Within r²SCAN+U, MnSi2B2O8 (P321) is found to have a heat of formation of -2.8 eV per atom.
Cd4P2IBr (I-42m) was studied in r²SCAN+rVV10, where its magnetic moment equals 0.0 μ_B/atom.
Within r²SCAN, the (110) surface of Ba2CuHgO4 (P4/mmm) (another cut) (remark: may be polar) is found to have a specific surface energy of 1.1 J m-2.
Within r²SCAN+U, Mn2O(SO4) (I4_1/amd) is found to have a D_calc of 3.73 g/cm^3.